r²SCAN+rVV10 run on KLuGeSe3 in P21/m finished: V_zz at the K nucleus = -1.21 ×10²¹ V/m², asymmetry parameter of the electric field gradient at K = 0.19, magnitude of the K quadrupole coupling constant = 1.77 MHz, highest ν_NQR(K) = 0.891 MHz, V_zz at the Lu nucleus = -0.98 ×10²¹ V/m², asymmetry parameter of the electric field gradient at Lu = 0.63
r²SCAN+rVV10 run on C12H8Cl2MnN4 in P21/c finished: magnetization M = 0.00 Bohr magnetons per atom
r2SCAN meta-GGA run on HfZr2Pd9 in P4/mmm finished: mean atoms-in-molecules (AIM) basin volume for Hf = 12.4 Å^3, mean atoms-in-molecules (AIM) basin volume for Zr = 12.5 Å^3, mean atoms-in-molecules (AIM) basin volume for Pd = 17.1 Å^3
r²SCAN shifted to the HSE06 gap with spin–orbit coupling run on ZrNI in R-3m finished: ordinary index n_o at 589 nm (E ⊥ c) = 2.81, refractive index n_c at 589 nm = 2.79
r2SCAN meta-GGA run on Na3GaB4O9 in P21/m finished: NN B–O separation = 1.37 Å, NN Ga–O separation = 1.83 Å, NN Na–O separation = 2.19 Å
r²SCAN+U run on AgCrF6 in P-1 finished: electron effective mass m* = 5.70 m0
r²SCAN+rVV10 run on La2OSe2 in Cmc21 finished: NN La–O separation = 2.36 Å, NN La–Se separation = 2.98 Å
HSE06 hybrid DFT run on CsK3H4 in I4/mmm finished: calculated lowest direct bandgap = 3.52 eV, calculated E_g (with SOC) = 3.50 eV
r2SCAN meta-GGA run on SrMg3Pd in P21/m finished: unscreened free-carrier plasma energy ħω_p = 4.26 eV, minimum unscreened ħω_p over polarizations = 3.82 eV, lowest plasmon energy ħω_pl = 8.84 eV, plasmonic FOM (−Re ε/Im ε) at 633 nm = 1.6, fraction of incident sunlight absorbed by an opaque specimen = 24 %, daylight transmittance of a 10 nm film = 42 %
r²SCAN+rVV10 run on K2Li2TiSe4 in I-42m finished: per-atom electron population of the occupied K(3p) states = 6.0, centroid of the occupied K 3p PDOS (E_VBM = 0) = -13.16 eV, per-atom electron population of the occupied Ti(3d) states = 2.7, centroid of the occupied Ti 3d PDOS (E_VBM = 0) = -1.46 eV, per-atom electron population of the occupied Se(4p) states = 5.0, centroid of the occupied Se 4p PDOS (E_VBM = 0) = -1.22 eV
r²SCAN+rVV10 shifted to the HSE06 gap run on Au2GaAlSe4 in I-4 finished: calculated absorption onset relative to the band gap = 0.04 eV, E_onset (direct absorption, α = 10/μm) = 2.34 eV, α_direct at λ = 589 nm = 8.0 per μm, photovoltaic efficiency limit of a 0.5 μm film from direct optical transitions = 22.7 %
r2SCAN meta-GGA run on La5Ir2In in I4/mcm finished: per-atom electron population of the occupied In(5s) states = 1.2, In 5s-band center vs. E_F (occupied states) = -5.32 eV, per-atom electron population of the occupied In(5p) states = 2.3, In 5p-band center vs. E_F (occupied states) = -1.08 eV
r²SCAN+rVV10 run on SrPb3I8 in R-3m finished: V_zz at the Sr nucleus = 0.51 ×10²¹ V/m², asymmetry parameter of the electric field gradient at Sr = 0.00, magnitude of the Sr quadrupole coupling constant = 3.78 MHz, highest ν_NQR(Sr) = 0.630 MHz, V_zz at the Pb nucleus = 2.06 ×10²¹ V/m², asymmetry parameter of the electric field gradient at Pb = 0.19
r2SCAN meta-GGA run on YMgRh2 in P4/mmm finished: NN Mg–Rh separation = 2.76 Å, NN Y–Rh separation = 2.89 Å
r2SCAN meta-GGA run on ThGeSe in I4/mmm finished: unscreened free-carrier plasma energy ħω_p = 3.44 eV, minimum unscreened ħω_p over polarizations = 0.99 eV, lowest plasmon energy ħω_pl = 17.19 eV, fraction of incident sunlight absorbed by an opaque specimen = 54 %, daylight transmittance of a 10 nm film = 42 %, width of the hyperbolic frequency range = 0.88 eV
r²SCAN+rVV10 run on KPb2LaBr8 in P2/m finished: per-atom electron population of the occupied La(4f) states = 0.2, centroid of the occupied La 4f PDOS (E_VBM = 0) = -1.13 eV, per-atom electron population of the occupied Br(4p) states = 5.5, centroid of the occupied Br 4p PDOS (E_VBM = 0) = -1.46 eV
r²SCAN+rVV10 run on C2H8B2F6LiNO in Cmcm finished: m_e* along a = 0.84 m0, effective electron mass in the c direction = 1.1 m0, effective electron mass in the b direction = 1.6 m0
r2SCAN meta-GGA run on Au2Sn2Bi in P4/mbm finished: cell volume per atom = 23.9 Å³ per atom
r2SCAN meta-GGA run on Co2NiCu in R3m (remark: metallic, and in good metals electrons carry most of the heat) finished: B/G ratio = 2.25, longitudinal sound velocity v_L = 5.93 km s⁻¹, v_t = 3.13 km s⁻¹, average speed of sound = 3.50 km s⁻¹, T_Debye = 471 K, minimum lattice thermal conductivity κ_min = 1.4 W/(m K)
r²SCAN shifted to the HSE06 gap run on Ca4DyO(BO3)3 in Cm finished: refractive index n (λ → ∞) = 1.71, optical dielectric constant = 2.93, refractive index at 589 nm = 1.73, static electronic birefringence = 0.030, birefringence value (Δn) at λ = 589 nm = 0.031, Abbe number V_d = 59
r²SCAN+U run on CrNpF6 in C2/m finished: magnetization M = 0.00 Bohr magnetons per atom
r2SCAN meta-GGA run on YRhSn in P-62m finished: bulk modulus K = 116 GPa
r2SCAN meta-GGA run on CrMn2 in P-3m1 finished: plasma frequency = 4.04 eV, Fermi velocity v_F (rms) = 3.67 ×10⁵ m/s, ρ·λ = 11.7 ×10⁻¹⁶ Ω m², minimum plasma energy ħω_p = 3.80 eV, ω_p,max = 4.15 eV, ρλ product along the best axis = 10.9 ×10⁻¹⁶ Ω m²
r2SCAN meta-GGA run on BaPdPt2 in R-3m finished: position of the reflectivity dip = 720 nm, reflectance at the dip = 51 %
r2SCAN meta-GGA run on CuSnSeF in P4/nmm finished: NN Sn–F separation = 2.48 Å, NN Cu–Se separation = 2.51 Å
r2SCAN meta-GGA run on La2NiRhSn4 in Amm2 finished: elastic constant C55 = 41.8 GPa, elastic constant C66 = 36.4 GPa
r²SCAN shifted to the HSE06 gap run on Na2HoMoO4(PO4) in Ibca finished: RI at 589 nm (along a) = 1.74, refractive index along the b axis at 589 nm = 1.79, refractive index n_c at 589 nm = 1.76
r2SCAN meta-GGA run on CsSc3F10 in Pmma finished: NN Sc–F separation = 2.01 Å, NN Cs–F separation = 3.00 Å
r2SCAN meta-GGA run on HfTiTa2B4 in Pmm2 (remark: metallic, and in good metals electrons carry most of the heat) finished: B/G ratio = 1.26, longitudinal sound velocity v_L = 6.68 km s⁻¹, v_t = 4.15 km s⁻¹, average speed of sound = 4.58 km s⁻¹, T_Debye = 604 K, minimum lattice thermal conductivity κ_min = 1.6 W/(m K)
r2SCAN meta-GGA run on CoIr4Ga3 in I4/mmm finished: local magnetic moment on Co = 2.03 μ_B, local magnetic moment on Ir = 0.14 μ_B
r2SCAN meta-GGA run on Ag2Al in Cm finished: bulk modulus K = 107 GPa
r²SCAN+rVV10 run on Sb4Te3 in R-3m finished: average QTAIM charge of Sb = 0.30 e, average QTAIM charge of Te = -0.40 e